Calculated properties

Formula  Space group  Theory  Result
Zr2CeO6  Pca21  PBEsol  V/N 12.0 Å³ per atom
ZnLaSb2  P4/nmm  r2SCAN  V/N 26.6 Å³ per atom
NiP8  C2/m  HSE06  theoretical Eg 0.64 eV
Nb5B3C  Cmcm  PBEsol, Reuss's bound at 300 K  BR (300 K, PBEsol) 255.5 GPa